{"compound": "PbHfS3", "space_group": "R3c", "method": "r2SCAN+rVV10", "static dielectric constant κ": 47.1}
{"compound": "NiAs-type IrSb", "system": "compare: mixture", "method": "DFT (PBEsol)", "GGA-PBEsol atomic volume [A^3/atom]": 19.30, "formation energy calculated with the PBEsol functional [eV per atom]": -0.171}